compound & space group & method & compression modulus [GPa] \\
\hline
NbCo4Ag5 & #123 & PET-OMat-S (machine-learned potential) & 126 \\